ordered Ga<sub>0.5</sub>Al<sub>0.5</sub>Te [Pmn2<sub>1</sub>, No. 31]; r²SCAN; net spin moment: 0.00 μ_B/atom